When the monoclinic Ca2Zn3Al(010) surface in Cm, monoclinic (t_film = 4.5 Å) is calculated with HSE06, the work function is 3.12 eV.